Q: What does r²SCAN give for NbMn$_6$AlC$_2$ in No. 225?
A: The highest magnetic moment on any atom is 2.66 μ_B, the μ_0M_s is 1.40 T and the modulus of the electron spin polarization P(E$_F$) is 4 %.

Q: What does r²SCAN give for Zr$_2$CrGe$_2$ in No. 127 (remark: the magnetic order is undecided)?
A: The highest magnetic moment on any atom is 3.06 μ_B, the μ_0M_s is 0.00 T, the modulus of the electron spin polarization P(E$_F$) is 0.00 % and the energetic preference for ferromagnetism over the lowest-lying alternative ordering is -2 meV per magnetic atom.

Q: What does r²SCAN give for MnFe$_5$B$_3$ in No. 21?
A: The highest magnetic moment on any atom is 2.63 μ_B, the μ_0M_s is 2.02 T, the modulus of the electron spin polarization P(E$_F$) is 33 % and the energetic preference for ferromagnetism over the lowest-lying alternative ordering is 46 meV per magnetic atom.

Task: estimate the r²SCAN result for Mn$_7$C in No. 148.
Answer: highest magnetic moment on any atom 3.70 μ_B, μ_0M_s 0.00 T, modulus of the electron spin polarization P(E$_F$) 0.00 % and energetic preference for ferromagnetism over the lowest-lying alternative ordering -195 meV per magnetic atom

Task: estimate the HSE result for CaMoO$_3$ in No. 62.
Answer: highest magnetic moment on any atom 0.98 μ_B, μ_0M_s 0.00 T and energetic preference for ferromagnetism over the lowest-lying alternative ordering -106 meV per magnetic atom

Task: estimate the GGA-PBEsol result for Pd$_2$CoSb in No. 225 (remark: the magnetic order is undecided).
Answer: highest magnetic moment on any atom 1.57 μ_B, μ_0M_s 0.31 T, modulus of the electron spin polarization P(E$_F$) 57 % and energetic preference for ferromagnetism over the lowest-lying alternative ordering 0.0 meV per magnetic atom

Task: estimate the r²SCAN result for Zr$_{18}$Ti$_5$Mo$_3$Co$_2$ in No. 187 (remark: the magnetic order is undecided).
Answer: highest magnetic moment on any atom 0.75 μ_B, μ_0M_s 0.12 T, modulus of the electron spin polarization P(E$_F$) 10 % and energetic preference for ferromagnetism over the lowest-lying alternative ordering 2 meV per magnetic atom

Q: What does r²SCAN+rVV10 give for Bi$_2$CrS$_4$ in No. 12?
A: The highest magnetic moment on any atom is 2.83 μ_B, the μ_0M_s is 0.00 T and the energetic preference for ferromagnetism over the lowest-lying alternative ordering is -3 meV per magnetic atom.

Task: estimate the r²SCAN result for SrCu$_2$F$_6$ in No. 62.
Answer: highest magnetic moment on any atom 0.75 μ_B, μ_0M_s 0.00 T and energetic preference for ferromagnetism over the lowest-lying alternative ordering -25 meV per magnetic atom

Task: estimate the r²SCAN+U result for LaCu7O12 in Im-3.
Answer: highest magnetic moment on any atom 0.86 μ_B, μ_0M_s 0.00 T, modulus of the electron spin polarization P(E$_F$) 0.00 % and energetic preference for ferromagnetism over the lowest-lying alternative ordering -145 meV per magnetic atom

Q: What does r²SCAN+rVV10 give for RuTaO$_5$ in No. 5?
A: The highest magnetic moment on any atom is 1.13 μ_B and the μ_0M_s is 0.00 T.

Task: estimate the r²SCAN result for BaSnRuO$_5$ in No. 160.
Answer: highest magnetic moment on any atom 1.19 μ_B and energetic preference for ferromagnetism over the lowest-lying alternative ordering -32 meV per magnetic atom

Task: estimate the r²SCAN+U result for CsMo$_2$Br$_6$Cl in No. 141.
Answer: highest magnetic moment on any atom 2.24 μ_B, μ_0M_s 0.00 T and energetic preference for ferromagnetism over the lowest-lying alternative ordering -20 meV per magnetic atom

Task: estimate the GGA-PBEsol result for ScCo5Si2 in P4/mmm.
Answer: highest magnetic moment on any atom 1.23 μ_B, μ_0M_s 0.00 T, modulus of the electron spin polarization P(E$_F$) 0.00 % and energetic preference for ferromagnetism over the lowest-lying alternative ordering -22 meV per magnetic atom

Q: What does r²SCAN+U give for Ni3Mn2GeO8 in R3m?
A: The highest magnetic moment on any atom is 3.68 μ_B, the μ_0M_s is 0.16 T and the energetic preference for ferromagnetism over the lowest-lying alternative ordering is -54 meV per magnetic atom.

Task: estimate the r²SCAN+rVV10 result for ZrRu$_2$O$_7$ in No. 65.
Answer: highest magnetic moment on any atom 1.21 μ_B, μ_0M_s 0.00 T and energetic preference for ferromagnetism over the lowest-lying alternative ordering -165 meV per magnetic atom